{"formula": "amorphous Si3N4 with 4.3 NH2 and 4.3 NH per nm²", "case": "etch step (*N)2SiF2 + HF(g) → (*N)SiF3 + *NH (HF breaking the Si-N back bond, with a neighbouring group of the surface as the proton's relay; once the site has reacted with 1 HF; the site also has a dative bond to *NH), at the Si that starts bonded to F at 1.64, F at 1.68, N at 1.86, N at 1.96 and N at 1.97 Å, whose 1.86 Å bond breaks, 1.16 nm² cell", "xc": "r²SCAN+rVV10", "remark": "one patch of a glass that a learned potential made; one site of one small amorphous model; the surface is metastable, as it has a lower form", "net charge on the reacting F atom at the transition state from Hirshfeld population analysis [e]": -0.23}